Computed values

When NaCl-type YSe is calculated with r2SCAN, the electron-phonon resistivity at 300 K is 43.9 micro-ohm cm.